Calculated properties

DFT-r2SCAN gives the fcc Cu Σ27(115)[1-10] symmetric tilt grain boundary with a solute Ni atom (most stable solute configuration, Γ = 1/1.00 atoms/nm²) a d_min(Ni-Cu) at the Ni solute of 2.42 angstrom, a QTAIM charge of the Ni solute of -0.10 e and a Voronoi volume of the Ni solute of 10.8 Å3.
r2SCAN-D4//ωB97X-D3(BJ) gives the gas-phase protolysis WH2Cp2 + (CH3)2NNH2 → WH(CH3N(CH3)NH)Cp2 + H2 (remark: the same calculation in ωB97M-V missed its lab check on activation energies) an activation enthalpy at 298 K relative to the separated reactants on the singlet surface of 251.3 kJ mol⁻¹.
r2SCAN+rVV10 gives the band of the O-H stretch of weakly hydrogen-bonded OH bonded to Si (one mode per cell) at the reacting site before the step O-SiMe3* + ZrCp(NMe2)3 → O-Zr(C5H5)(NMe2)2* + SiMe3(NMe2) (earlier: SiMe3(NMe2) binds at O-H and loses NMe2 as HNMe2) on hydroxylated (101) face of α-cristobalite SiO2 with 4.9 OH nm⁻² present as single silanols (computational cell 1.6 nm² in area) a mean internuclear distance r of the bonds taking part in the stretch of 0.968 angstrom, a Cartesian force constant of the bonded pair projected onto the bond axis of 47.1 eV/Å² and a hydrogen-bonded H···O separation of 2.30 angstrom.
r2SCAN+rVV10 gives the reaction Br* + H* → HBr(g) (recombinative desorption) at two neighbouring top atoms (C-Br and C-H) on diamond(111) otherwise covered with H (simulation box cross-sectional area: 0.88 nm2) (remark: a structure isn't fully relaxed) a difference in surface-normal dipole per cell, reacted surface without any gaseous product minus the step's starting surface (positive towards the vacuum) of 0.14 e Å.
DLPNO-CCSD(T)/CBS//B3LYP-D4 plus ωB97M-V/SMD solvation gives the reaction H2O + Zn(OH)(SeH)(H2O)2 → Zn(OH)2(H2O)2 + SeH2 in aqueous solution (1 M undissociated species in pure water, implicit solvent only) (remark: checked against only a few measurements) a ΔrG(25 °C) of 62.0 kJ mol⁻¹.
DFT-r2SCAN gives the hydrogen–tantalum complex (H_i–Ta_Hf) in Hf1 O4 Zr1 in Pc (total magnetization (μB): 1 for q = +1, 0 for q = 0, metastable minimum for q = +1) (remark: one charge is never the lowest (negative U); one vibration describes it poorly; the host also self-traps holes; such barriers missed their lab check, and real ones can be far lower) an Eb,p (classical, CC diagram, q = 0 before capture) of 0.00 eV.
r2SCAN+rVV10 gives the ligand transfer Cl* + Hacac → acac* + HCl, which hands acac to a top Ga atom (originally bonded to 3 N and 2 Cl) on GaN(0001) with 3 Cl per 4 outermost Ga atoms (periodic surface cell, 1.05 nm² in area) (remark: other bonds change too; the polar slab has an unscreened field) an O-Ga separation at the saddle point (bond formed in the reaction) of 1.91 angstrom, a H-Cl separation at the saddle point (bond formed in the reaction) of 1.35 angstrom, a r(H-O) at the TS, bond broken of 1.74 angstrom, a r(Cl-Ga) at the TS, bond broken of 2.34 angstrom and a lower bound on the imaginary frequency of the first-order saddle point of 575 1/cm.
DFT-PBEsol predicts that a freestanding (11-20) thin film (t = 1.84 nm) of Co in P6_3/mmc (15-atomic-layer-thick film) (remark: this method missed its lab check on elements' work functions) has a work function of 4.52 eV.
DFT-HSE06 gives the hafnium–germanium complex (Hf_Al–Ge_Al) in wurtzite AlN (charge -1, spin 1/2, about Cs symmetry, nucleus: N with 4 Al at 1.89 to 1.91 Å, 3.5 Å from the atom with the most spin, mean of 2 alike) a ¹⁴N Fermi contact hyperfine constant of 6.31 MHz, a nitrogen-14 anisotropic hyperfine parameter (A∥ − a)/2 of 0.54 MHz, a ¹⁴N nuclear quadrupole coupling constant of 0.17 MHz, a nuclear quadrupole coupling asymmetry η of 0.58, a site spin magnetisation (Voronoi-cell integration) of 0.022 electrons and an integrated s spin density inside the atomic PAW sphere of 0.002 electrons.
ωB97X-D3(BJ) gives gaseous CoCp(PMe3)⁻ (doublet, anion of: (cyclopentadienyl)(trimethylphosphine)cobalt) (remark: more diffuse functions might bind the anion more; the ion is at best metastable) a zero-point energy of 5.341 eV.
HSE06 on r2SCAN geometries gives an In atom (bonded to 5 O; 3.87 Å from the defect) at an O vacancy with one H 2.8 Å away (charge -1; as H on metal; the missing O was bonded to 3 In and 1 Ga; the metals nearest to the vacant site are Ga at 1.4 Å, In at 2.0 Å, In at 2.5 Å, In at 3.6 Å and Ga at 3.9 Å) in amorphous In-Ga-Zn oxide (In:Ga:Zn = 3:1:1) (remark: such values missed their lab check, which had only other elements; a learned potential made the glass; metals trap two of the electrons, and in HSE06 such forms are almost never as stable as charge +1) a ¹¹⁵In NMR quadrupolar coupling parameter C_Q of 346 MHz.
LAK on r2SCAN geometries predicts that an In atom (bonded to 5 O; 3.72 Å from the defect) at an O vacancy holding one H (charge -1; as H on metal; the missing O was bonded to 2 In and 1 Ga; nearest metals Ga at 1.6 Å, In at 1.7 Å, In at 2.4 Å, Zn at 3.3 Å and Zn at 3.7 Å) in amorphous 5:1:6 indium-gallium-zinc oxide (remark: such values missed their lab check, which had only other elements; a learned potential made the glass; it may ionize in a larger cell; metals trap two of the electrons, and in HSE06 such forms are almost never as stable as charge +1; the sign means little, as η is near 1) has a ¹¹⁵In NMR quadrupolar coupling parameter C_Q of 400 MHz.
rev-vdW-DF2 on r2SCAN+rVV10 geometries predicts that one N2 molecule in amorphous Y2O3 (at one cell's bottleneck, in a ring of 4 Y and 4 O atoms, centred 1.91 Å from the nearest atom of the undisturbed glass, closest contact N to O 2.32 Å) (remark: not checked against measurements; a learned potential made the glass) has an Ea for permeation (highest transition state on the easiest route through the glass vs. the free gas) of 2.51 eV and a diffusion barrier (highest point on the lowest-barrier path through the glass, relative to the lowest-energy site) of 2.33 eV.
DFT-HSE06 gives interstitial H near the interface of pseudomorphic Ge on Si(001) (bonded to 2 Si (charge +1) or 1 Si (charge -1), 6.8 Å into Si from interface 1) (remark: one site in one model; this method missed its lab check) a Fermi-contact term A_iso for Si-29, atom of highest spin density, q = 0 of -114.4 MHz.
DFT-r2SCAN predicts that Ag at the coincidence interface of Mo(110) with β-Si3N4(0001) (substituting for Mo 1.1 Å from the interface plane, one solute atom per 1.05 nm², matched at 15:2 surface cells, rotated by 19.5°, Si3N4 strained by 3.6% and 1.5%) (remark: not checked against measurements; an idealized interface, with no sites tried inside the Si3N4) has a segregation energy from substitutional solution in bulk molybdenum (negative when the solute is bound) of -0.89 eV.
DFT-HSE06 predicts that an O vacancy near the interface of HfO2 on GaAs(110) (3.2 Å into the amorphous HfO2 from interface 1, the upper (110) face of GaAs against HfO2, at a site bonded to 4 Hf) (remark: one site in one model; this method missed its lab check) has a vertical trap level above EV of GaAs, charge state +1 → 0 of 1.39 eV, an E_relax after vertical transition (+1 → 0) of 0.95 eV, a vertical trap level above EV of GaAs, charge state 0 → +1 of -0.46 eV, an E_relax after vertical transition (0 → +1) of 0.90 eV and an offset ΔQ of the potential energy minima in the configuration coordinate diagram, +1/0 of 5.4 amu^½ Å.